Calculated properties

[CCSD(T)//PBE0-D3(BJ)] gas-phase reaction SiH(NMe2)3 → SiH(NMe2)2 + NMe2 (remark: not checked against measurements): bond dissociation enthalpy at 298 K = 408.0 kJ/mol
[r2SCAN+rVV10//rev-vdW-DF2] Co(CO)(NO)* fragmentation step giving Co(NO)* + CO* on a CoAl(110) slab with an Al/Co mixed termination (remark: the same calculation in rev-vdW-DF2 missed its lab check; the energy of spin polarization is rev-vdW-DF2's; the slab's lower magnetic state isn't used): activation barrier from the adsorbed reactant = 0.48 eV
[DD-PBE0] oxygen vacancy (V_O) in amorphous indium gallium zinc oxide with In:Ga:Zn = 1:4:1, 174-atom cell, configuration 6 (remark: a learned potential made the glass; not checked against measurements): transition level below conduction band (+2/0, between each charge's most stable site) = 0.74 eV
[r2SCAN] Ag segregant at the Σ3 (111)[1-10] STGB in bcc Mo, one solute per 0.69 nm² of boundary area (remark: not checked against measurements): free-surface segregation energy from a substitutional site in bulk Mo (negative if bound) (solute at its most stable site on either fracture surface) = -2.31 eV
[ωB97M-V/C-PCM//B3LYP-D4] aqueous-phase scission of the silicon–oxygen bond in Si(OSiH3)(OH)2-OSiH3 (a molecular model for SiO2) by the OH⁻ ion, 3 additional explicit water molecules, 1 M etchant, associative mechanism (remark: this method missed its lab check): Gibbs energy barrier at 25 °C (largest rise from the reactants or any minimum reached first) = 51.9 kJ/mol, log10 of the Eyring rate per bond in s⁻¹ (25 °C, 1 mol/L of etchant) = 3.7
[PW6B95-D3(BJ)//ωB97X-D3(BJ)] reactant-side complex (gas-phase oxidative addition, MoBr4 + Si2H6 → Mo(SiH3)2Br4), multiplicity = 3 (remark: not checked against measurements): enthalpy at 298 K relative to the separated reactants = -16.8 kJ/mol
[transition-state theory on ωB97M-V//r2SCAN+rVV10] a-Al2O3 with an OH site density of 7.2 sites/nm², reaction C4H10O3P* + H2 → BuPO3H2 + H* at a full inhibitor layer of butylphosphonic acid (bound by BuPO3H2 + OH* → PC4H10O3* + H2O; 5.4 per nm²), at a gas pressure of 10 Pa, in a 1.11 nm² simulation cell (remark: r2SCAN+rVV10 missed its lab check on layers' densities and losses; a higher saddle may lie on the way; one patch of a glass that a learned potential made; the reference surface relaxed to a lower form; the slab has a lower form): Arrhenius activation energy of the reaction from the adsorbed state (250 °C) = 2.01 eV, log10 of the rate constant of the reaction from the adsorbed state in s⁻¹ (250 °C) = -8.8, log10 of the reverse rate constant in s⁻¹ (250 °C) = 10.4, log10 of the reaction probability per collision (250 °C) = -21.8
[r2SCAN ΔSCF on r2SCAN+rVV10 geometries] NH2/NH-terminated a-Si3N4 (4.3 NH2 nm⁻², 4.3 NH nm⁻²), Mo atom (bonded to 4 N, and to N of the surface) of intact adsorbed Mo(NMe2)4, surface coverage 0.86 nm⁻² (remark: not checked against measurements; one small patch, and a learned potential made the glass; the surface is metastable, as it has a lower form; partly dissociated, with a bond stretched by over 18%; a bond of the surface opens; less sure for a transition metal in a compound): core-level Mo 3d5/2 binding-energy shift (relative to Mo bonded to 4 N in gaseous Mo(NMe2)4) = 0.06 eV, initial-state part of the Mo 3d5/2 shift (relative to Mo bonded to 4 N in gaseous Mo(NMe2)4) = 1.10 eV, final-state (screening) part of the Mo 3d5/2 shift (relative to Mo bonded to 4 N in gaseous Mo(NMe2)4) = -1.04 eV
[r2SCAN+rVV10] NiCp2 adsorbed on α-cristobalite SiO2(101) with 4.9 single silanols per nm², adsorbed without dissociation, 0.61/nm² (remark: this method missed its lab check): adsorption energy (negative if bound) = -0.70 eV
[RPBE//rev-vdW-DF2] C2H2 adsorbed on Si-terminated Mo3Si(110) (remark: the same calculation in rev-vdW-DF2 missed its lab check): adsorption energy (negative if bound) = -1.65 eV, formation energy (against CH4(g) and H2(g)) = 2.89 eV
[r2SCAN] InGaZnO4 in the amorphous state, O atom (bonded to 3 In; 3.83 Å from the defect) at interstitial H (charge -1; as H on metal; nearest metals Ga at 1.8 Å, In at 2.0 Å, Zn at 2.3 Å, Ga at 2.9 Å and In at 3.2 Å) (remark: not checked against measurements; a learned potential made the glass; usually not the lowest form at this charge; includes a lasting rearrangement of the glass; without the cell's charged background, about 0.2 eV higher per unit of positive charge; with the core hole its sign may differ): initial-state O 1s binding-energy shift (relative to its element's mean in the defect-free film) = -0.52 eV, initial-state O 1s binding-energy shift (relative to the same atom without the defect) = 0.01 eV
[transition-state theory on ωB97M-V//r2SCAN+rVV10] hydroxylated m-ZrO2(-111), bridging OH coverage 4.5 nm⁻², (1-ethyl-1,4-cyclohexadiene)(ethylbenzene)ruthenium adsorbed, at a gas pressure of 10 Pa, in a 1.33 nm² simulation cell (remark: not checked against measurements): log10 of the equilibrium fractional coverage by the intact molecule, ignoring reactions (250 °C) = -3.3
[HSE06] CaSi2 (calcium disilicide) (space group I41/amd, no. 141), r²SCAN geometry: product ρλ of resistivity and mean free path (constant mean free path, along a) = 17.9 ×10⁻¹⁶ Ω m², product ρλ of resistivity and mean free path (constant mean free path, along c) = 34.3 ×10⁻¹⁶ Ω m², product ρλ of resistivity and mean free path (constant mean free path, from the conductivity's mean over directions) = 21.3 ×10⁻¹⁶ Ω m²
[HSE06 on r2SCAN+rVV10 geometries] free-standing HfO2 slab (parent phase: monoclinic P21/c, orientation: (100), cation layers: 6), surface loading of 1 NH3 for every 27 Å² of each face (remark: this method missed its lab check; sensitive to the arrangement of H; the k-mesh can miss a band edge): ionisation energy (from the bulk band edge, mean of both faces) = 6.56 eV
[r2SCAN+SOC + Boltzmann transport with a constant relaxation time] L10 PdZn (space group P4/mmm, no. 123), r²SCAN geometry (remark: the same calculation in r2SCAN missed its lab check on Hall coefficients for a constant mean free path; the mean Hall coefficient's sign depends on the scattering that is assumed; so anisotropic that a polycrystal's value can lie far from the mean): ordinary weak-field Hall coefficient at 295 K (negative if electron-like) (field along a) = -0.186 ×10⁻¹⁰ m³/C, ordinary weak-field Hall coefficient at 295 K (negative if electron-like) (field along c) = 1.22 ×10⁻¹⁰ m³/C, ordinary weak-field Hall coefficient at 295 K (negative if electron-like) (averaged over directions) = 0.282 ×10⁻¹⁰ m³/C
[PBEsol] polar Pca2₁ phase of Hf0.5Zr0.5O2 with 12.5 cat.% Sc and compensating vacancies on 3.12% of O sites, (111) thin film under -2% epitaxial strain, equal biaxial, one Hf14Zr14Sc4O62 SQS supercell, single-domain, Cartesian 1 along the longest lattice vector of the polar cell, 3 along +P with fluorite as the zero of polarization (remark: not checked against measurements; the polar phase is strongly distorted; functionals disagree widely): piezoelectric constant d33,f of a clamped film (along its normal) = -2.62 pm/V
[ωB97M-V//ωB97X-D3(BJ)] gas-phase dissociation Ir(Me-amd)(CO)2⁺ → Ir(Me-amd)(CO) + CO⁺, Me-amd: N,N'-dimethylacetamidinato (remark: not checked against measurements): dissociation energy at 0 K = 9.66 eV
[HSE06] regular Al-O bond near the interface of Al2O3 on Ga-terminated GaAs(001), 1.2 Å into the amorphous Al2O3 from interface 1, the upper cation-terminated (001) face of GaAs against Al2O3, total charge 0, reaction: Al-O + H2O → Al-OH + H-O (remark: one path at one site in one model; not checked against measurements): energy of the initial state relative to the neutral site alone and H2O in the gas = -0.31 eV, energy of the transition state relative to the neutral site alone and H2O in the gas = 0.69 eV, energy of the final state relative to the neutral site alone and H2O in the gas = 0.59 eV
[transition-state theory on r2SCAN+rVV10] bare TiN(100), reaction HfCl4 → HfCl3* + Cl*, 1.16 nm² cell, gas at 10 Pa (remark: this method missed its lab check on sticking probabilities; the product can fall back, so it assumes a further step that takes 1 s): log10 of the net rate per site in s⁻¹, ignoring competing reactions (150 °C) = -16.9, log10 of the net rate per site in s⁻¹, ignoring competing reactions (250 °C) = -13.4, log10 of the net rate per site in s⁻¹, ignoring competing reactions (350 °C) = -11.0, log10 of the net rate per site in s⁻¹, ignoring competing reactions (450 °C) = -9.3
[BEEF-vdW on rescaled rev-vdW-DF2 geometries] Mo occupying a single Ru vacancy in CsCl-type RuSi, 2.2 Å below the mixed Ru–Si termination of the (110) surface (remark: the same calculation in rev-vdW-DF2 missed its lab check on pure metals): substitution energy (Mo taken from solid Mo, Ru returned to solid Ru) = 1.40 eV, segregation energy (from the like site 4.2 Å deep, negative if this site is favored) = 0.30 eV
[PBE0-D3(BJ)] gas-phase reaction BF2Cl → BFCl + F: B-F distance to the leaving ligand in the reactant = 1.311 Å, total Wiberg-Mayer bond order to the leaving ligand = 0.98, relaxed force constant of the bond that breaks = 709 N/m, Bader charge on the leaving ligand in the reactant = -0.83 e, electronic dissociation energy to unrelaxed fragments = 693 kJ/mol
[r2SCAN+rVV10] clean W(110), C atom (in CH3; bonded to 3 H, and to 3 W of the surface) of the adsorbed product of the step SiMe3* → SiMe2* + Me* (earlier: SiMe3(NMe2) dissociates at its bond to NMe2), surface coverage 0.88 nm⁻² (remark: the product may have lower forms): shortest bond length C-H = 1.11 Å, longest bond length C-H = 1.13 Å, shortest bond length C-W (to the surface) = 2.25 Å, longest bond length C-W (to the surface) = 2.46 Å, height above the adsorbate-free surface's top heavy atom = 1.7 Å
[RPBE] NO on the bare titanium (0001) surface, adsorbed without dissociation, 0.84/nm² (remark: the slab's magnetism is unchecked; at best metastable, as a reacted form is lower in r2SCAN+rVV10): shortest bond from adsorbate N to surface Ti = 1.95 Å
[rev-vdW-DF2] adsorbed CH3N(CH2)NH2 on Ni(111): shortest bond from adsorbate C to surface Ni = 1.95 Å, shortest bond from adsorbate N to surface Ni = 2.01 Å, longest C-N bond length within the adsorbate = 1.48 Å, N-N bond length within the adsorbate = 1.46 Å
[RPBE on rescaled r2SCAN geometries] TiAl3 (space group I4/mmm), H trapped at a vacancy of Al, the lowest of the inequivalent Al sites (remark: not checked against measurements): log10 of the vacancies per host atom needed to trap half of the H (100 °C) = -8.1, log10 of the vacancies per host atom needed to trap half of the H (400 °C) = -5.0, log10 of the vacancies per host atom needed to trap half of the H (800 °C) = -3.6
[HSE06 on r2SCAN geometries] non-crystalline In–Ga–Zn oxide with [In]:[Ga]:[Zn] = 4:2:3, In atom (bonded to 5 O; 3.58 Å from the defect) at interstitial H (charge +1; as a hydroxyl; nearest metals Zn at 2.4 Å, Zn at 2.5 Å, Zn at 2.6 Å, In at 2.8 Å and In at 3.6 Å) (remark: such values missed their lab check, which had only other elements; a learned potential made the glass; includes a lasting rearrangement of the glass; the sign means little, as η is near 1): quadrupole coupling C_Q of ¹¹⁵In = 147 MHz
[scalar-relativistic r2SCAN] isolated neutral He–Ta diatomic system, lowest electronic state found, interaction energy divided by the bare nuclear Coulomb repulsion (remark: not checked against measurements; lacks spin-orbit coupling, which matters here): screening function (0.6 Å apart) = 0.0400, screening function (0.7 Å apart) = 0.0279, screening function (0.8 Å apart) = 0.0198, screening function (0.9 Å apart) = 0.0141, screening function (1 Å apart) = 0.0100, screening function (1.1 Å apart) = 0.00696
[r2SCAN on r2SCAN+rVV10 geometries] O(2×2)/Ru(0001) surface with hcp-site O at 1/4 ML coverage, C atom (in C6H5S; bonded to H and 2 C, and to Ru of the surface; C-C 1.44 to 1.45 Å, C-surface Ru 2.20 Å; one of 3 alike) of reacted PhSH (split into C6H5S (on O and Ru) and H (on Ru)), surface coverage 0.99 nm⁻² (remark: other products may be lower): Bader charge of C (ground state) = -0.07 e, Bader charge of C (with the core hole, counting its charge) = -1.20 e, adsorbate's gain of Bader electrons with the core hole (which overstates the charge transfer) = 0.86, range of the initial-state C 1s shifts over the like atoms (highest less lowest) = 0.38 eV
[RPBE on r2SCAN+rVV10 geometries] orthorhombic (Pca2_1) Hf0.5Zr0.5O2(001) ferroelectric capacitor with Mo(110) electrodes at zero bias, 8 cation planes thick, ordered alloy, bcc Mo strained to fit the film, abrupt single-domain model, polarization counted from cubic fluorite, polarized from bottom to top, with one O vacancy between cation planes 5 and 6 from the bottom, on a site that is threefold in the bulk, one per 79 Å², neutral cell (remark: not checked against measurements; the defect is spread over several sites): vacancy formation energy (relative to O2 at 0 K, uncorrected) = 5.53 eV
[r2SCAN+rVV10] one Zr adatom on unsupported graphene with a divacancy whose 4 edge carbons are replaced in alternation by N and O (remark: not checked against measurements; assumes that the spin changes freely; leaving the opening costs more): barrier to pass through the sheet from its deepest site = 2.98 eV
[r2SCAN+rVV10] ZnO, layered hexagonal structure, planar layers (constrained), +3% biaxial strain relative to the wurtzite phase's (0001) plane (remark: not checked against measurements): energy relative to the wurtzite film = 108.8 meV per formula unit
[DD-r2SCAN] diamond cubic elemental silicon, single vacancy (Vac_Si), spin state with total moment 1 μB for defect charge -1 and 0 μB for defect charge -2 (remark: the spin is unsure; a lower electronic state was found; one vibration describes it poorly; such values missed their lab check): Huang Rhys factor (charge -1, from the geometry of charge -2) = 14, effective phonon energy (charge -1, along the -1/-2 configuration coordinate) = 15 meV, Huang Rhys factor (charge -2, from the geometry of charge -1) = 22, effective phonon energy (charge -2, along the -1/-2 configuration coordinate) = 19 meV, emission width at 0 K (hole capture at charge -2) = 0.04 eV